Li3VO4·6H2O (R3)
functional: r2SCAN shifted to the HSE06 gap
static refractive index n(0): 1.60
electronic contribution to the dielectric constant: 2.56
refractive index at a wavelength of 589 nm: 1.62
Δn(λ → ∞): 0.006
birefringence at 589 nm: 0.007
Abbe number: 36

Rb4MgCl6 (R-3c)
functional: r2SCAN+rVV10 shifted to the HSE06 gap
static refractive index n(0): 1.60
electronic contribution to the dielectric constant: 2.55
refractive index at a wavelength of 589 nm: 1.61
Δn(λ → ∞): 0.008
birefringence at 589 nm: 0.009
Abbe number: 52

Ti2N2BrCl (Pmm2)
functional: r2SCAN+rVV10 shifted to the HSE06 gap
static refractive index n(0): 2.65
electronic contribution to the dielectric constant: 7.04
refractive index at a wavelength of 589 nm: 2.81
Δn(λ → ∞): 0.553
birefringence at 589 nm: 0.736
photon energy at which the direct absorption coefficient reaches 1 μm⁻¹: 1.60 eV

triclinic C₁₁H₁₁NO₃ (P1̄)
functional: r2SCAN+rVV10 shifted to the HSE06 gap
static refractive index n(0): 1.78
electronic contribution to the dielectric constant: 3.15
refractive index at a wavelength of 589 nm: 1.85
Δn(λ → ∞): 0.452
birefringence at 589 nm: 0.583
Abbe number: 11

Tm(OH)2Cl (Pnma)
functional: r2SCAN+rVV10 shifted to the HSE06 gap
static refractive index n(0): 1.80
electronic contribution to the dielectric constant: 3.25
refractive index at a wavelength of 589 nm: 1.82
Δn(λ → ∞): 0.053
birefringence at 589 nm: 0.055
Abbe number: 56

trigonal MgCdSeS (P3m1)
functional: r2SCAN+rVV10 shifted to the HSE06 gap
static refractive index n(0): 2.21
electronic contribution to the dielectric constant: 4.90
refractive index at a wavelength of 589 nm: 2.35
Δn(λ → ∞): 0.012
birefringence at 589 nm: 0.016
photon energy at which the direct absorption coefficient reaches 1 μm⁻¹: 2.46 eV

monoclinic Ag₃V₄S₈ (Cm)
functional: r2SCAN shifted to the HSE06 gap
static refractive index n(0): 3.31
electronic contribution to the dielectric constant: 10.9
refractive index at a wavelength of 589 nm: 3.14
Δn(λ → ∞): 0.379
birefringence at 589 nm: 1.505
photon energy at which the direct absorption coefficient reaches 1 μm⁻¹: 1.39 eV

triclinic Mn₃PaO₆ (P1)
functional: r2SCAN+U shifted to the HSE06 gap
static refractive index n(0): 2.21
electronic contribution to the dielectric constant: 4.88
refractive index at a wavelength of 589 nm: 2.39
Δn(λ → ∞): 0.254
birefringence at 589 nm: 0.423
photon energy at which the direct absorption coefficient reaches 1 μm⁻¹: 2.62 eV

orthorhombic HfP₂O₇ (Pnnm)
functional: r2SCAN shifted to the HSE06 gap
static refractive index n(0): 1.58
electronic contribution to the dielectric constant: 2.49
refractive index at a wavelength of 589 nm: 1.59
Δn(λ → ∞): 0.018
birefringence at 589 nm: 0.019
Abbe number: 59

monoclinic Tl₃CrS₃ (P2₁/m)
functional: r2SCAN+rVV10 shifted to the HSE06 gap
static refractive index n(0): 3.28
electronic contribution to the dielectric constant: 10.7
refractive index at a wavelength of 589 nm: 4.06
Δn(λ → ∞): 0.106
birefringence at 589 nm: 0.293
photon energy at which the direct absorption coefficient reaches 1 μm⁻¹: 1.60 eV

monoclinic MgSn₃Br₂Cl₆ (C2/m)
functional: r2SCAN+rVV10 shifted to the HSE06 gap
static refractive index n(0): 2.15
electronic contribution to the dielectric constant: 4.62
refractive index at a wavelength of 589 nm: 2.28
Δn(λ → ∞): 0.172
birefringence at 589 nm: 0.243
Abbe number: 10

monoclinic CaHf(PO₄)₂ (C2/m)
functional: r2SCAN shifted to the HSE06 gap
static refractive index n(0): 1.68
electronic contribution to the dielectric constant: 2.82
refractive index at a wavelength of 589 nm: 1.70
Δn(λ → ∞): 0.041
birefringence at 589 nm: 0.044
Abbe number: 63

Na2S2O5 (P21/c)
functional: r2SCAN shifted to the HSE06 gap
static refractive index n(0): 1.64
electronic contribution to the dielectric constant: 2.70
refractive index at a wavelength of 589 nm: 1.67
Δn(λ → ∞): 0.178
birefringence at 589 nm: 0.216
Abbe number: 30

triclinic CaV₂O₄ (P1)
functional: r2SCAN+U shifted to the HSE06 gap
static refractive index n(0): 2.06
electronic contribution to the dielectric constant: 4.24
refractive index at a wavelength of 589 nm: 2.15
Δn(λ → ∞): 0.051
birefringence at 589 nm: 0.082
photon energy at which the direct absorption coefficient reaches 1 μm⁻¹: 2.60 eV

orthorhombic ZnInON (Pca2₁)
functional: r2SCAN shifted to the HSE06 gap
static refractive index n(0): 2.37
electronic contribution to the dielectric constant: 5.63
refractive index at a wavelength of 589 nm: 2.43
Δn(λ → ∞): 0.080
birefringence at 589 nm: 0.052
photon energy at which the direct absorption coefficient reaches 1 μm⁻¹: 1.36 eV

monoclinic NaH₂AsO₄·H₂O (P2₁/m)
functional: r2SCAN+rVV10 shifted to the HSE06 gap
static refractive index n(0): 1.57
electronic contribution to the dielectric constant: 2.45
refractive index at a wavelength of 589 nm: 1.58
Δn(λ → ∞): 0.038
birefringence at 589 nm: 0.040
Abbe number: 62
observed: NaH2AsO4(H2O)1 (orthorhombic): refractive index 1.5535 (at 589 nm)

orthorhombic BaMg₂MnTe₄ (Cmcm)
functional: r2SCAN+rVV10 shifted to the HSE06 gap
static refractive index n(0): 2.75
electronic contribution to the dielectric constant: 7.57
refractive index at a wavelength of 589 nm: 3.19
Δn(λ → ∞): 0.055
birefringence at 589 nm: 0.087
photon energy at which the direct absorption coefficient reaches 1 μm⁻¹: 2.13 eV

Rb2Ge4O7 (P-3m1)
functional: r2SCAN shifted to the HSE06 gap
static refractive index n(0): 1.79
electronic contribution to the dielectric constant: 3.19
refractive index at a wavelength of 589 nm: 1.83
Δn(λ → ∞): 0.045
birefringence at 589 nm: 0.055
Abbe number: 26

rhombohedral Li₂SeI₆ (R3̄)
functional: r2SCAN shifted to the HSE06 gap+SOC
static refractive index n(0): 2.90
electronic contribution to the dielectric constant: 8.41
refractive index at a wavelength of 589 nm: 4.19
Δn(λ → ∞): 0.028
birefringence at 589 nm: 0.157
photon energy at which the direct absorption coefficient reaches 1 μm⁻¹: 2.09 eV

orthorhombic Cs₂PdI₂Cl₂ (Cmmm)
functional: r2SCAN+rVV10 shifted to the HSE06 gap
static refractive index n(0): 1.92
electronic contribution to the dielectric constant: 3.68
refractive index at a wavelength of 589 nm: 2.05
Δn(λ → ∞): 0.437
birefringence at 589 nm: 0.661
photon energy at which the direct absorption coefficient reaches 1 μm⁻¹: 2.98 eV

monoclinic AgIBr₂ (C2/m)
functional: r2SCAN+rVV10 shifted to the HSE06 gap
static refractive index n(0): 2.59
electronic contribution to the dielectric constant: 6.70
refractive index at a wavelength of 589 nm: 3.17
Δn(λ → ∞): 1.460
birefringence at 589 nm: 2.573
photon energy at which the direct absorption coefficient reaches 1 μm⁻¹: 1.75 eV

monoclinic Cs₃NbF₇ (Cm)
functional: r2SCAN shifted to the HSE06 gap
static refractive index n(0): 1.50
electronic contribution to the dielectric constant: 2.25
refractive index at a wavelength of 589 nm: 1.51
Δn(λ → ∞): 0.008
birefringence at 589 nm: 0.011
photon energy at which the direct absorption coefficient reaches 1 μm⁻¹: 7.40 eV

Cs3Sm2DySe6 (C2/m)
functional: r2SCAN+rVV10 shifted to the HSE06 gap
static refractive index n(0): 2.29
electronic contribution to the dielectric constant: 5.24
refractive index at a wavelength of 589 nm: 2.44
Δn(λ → ∞): 0.081
birefringence at 589 nm: 0.115
Abbe number: 10

Cd4Al6O12S (I-43m)
functional: r2SCAN shifted to the HSE06 gap
static refractive index n(0): 1.72
electronic contribution to the dielectric constant: 2.96
refractive index at a wavelength of 589 nm: 1.75
Abbe number: 33
photon energy at which the direct absorption coefficient reaches 1 μm⁻¹: 4.45 eV
computed absorption edge offset above Eg: 0.09 eV